Computed values

CaO6PbSnSr [Pc]
functional: optB86b-vdW
remark: doubtful: it includes the strain energy of another functional's geometry
energy of mixing from Sr2PbSnO6 and Ca2PbSnO6 in the P21/c structure: 6.693 meV/atom